- CsHSe (space group P-1), neutral point defect V_{Se}, simulation box of 36 atoms: HSE06 calculated widest gap near the Fermi level 3.455 eV, calculated gap between filled and empty levels 3.455 eV